Computed values

TiTaMo2 (space group P4mm), neutral antisite molybdenum on the titanium sublattice (MoTi), 32-atom supercell, elemental reference states by HSE06 hybrid DFT (remark: doubtful: it includes the strain energy of another functional's geometry) -> ΔEf -0.46 eV
(11-20) VB3 surface (space group R-3m), slab thickness = 7.3 Å by r2SCAN meta-GGA -> near-Fermi-level density of states (DOS, window half-width ≈ 0.2 eV) 0.296 states/eV per atom
CaMgScIn (space group F-43m), yttrium atom occupying a scandium lattice site (YSc), 1 out of 8 by r2SCAN meta-GGA -> a-axis length 7.426 Å, average distance from the impurity site to the 8 nearest atoms 3.280 Å, relative change in volume per atom 1.184 %
Mg2RuPt9 (space group P4/mmm), cobalt atom occupying a ruthenium lattice site (CoRu), 1 out of 4 by r2SCAN meta-GGA (remark: doubtful: the cells may be in different spin or electronic states, so their differences needn't come from the stated change) -> near-Fermi-level density of states (DOS, window half-width ≈ 0.4 eV) 0.733 states/eV per atom, net spin magnetisation per cell 11.25 Bohr magnetons